Computed values

With DD-r2SCAN, we obtain for Si on Hf's site in monoclinic HfO2 (P21/c) (net spin 1 μB at charge -1 and 0 μB at charge -2) (remark: the host also self-traps holes; such values missed their lab check) a vertical photoluminescence energy for hole capture at charge -2 of 4.37 eV.